DFT results

crystal & symmetry & functional & calculated E$_g$ [eV] \\
\hline
YAl2S3 & P-3m1 & HSE06 & 0.0 \\